| Crystal | Case | Method | Remark | Formation energy of the added O (relative to O2 at 0 K, uncorrected) [eV] |
|---|---|---|---|---|
| a shorted capacitor of polar (Pca21) Hf0.5Zr0.5O2 (001) between Mo(110) electrodes | 8 cation planes thick, ordered alloy, bcc Mo strained to fit the film, abrupt single-domain model, polarization counted from cubic fluorite, polarized from bottom to top, with one added O atom between cation planes 1 and 2 from the bottom, one per 79 Å², neutral cell | LDA on r2SCAN+rVV10 geometries | not checked against measurements; the defect may be spread over several sites | -2.44 |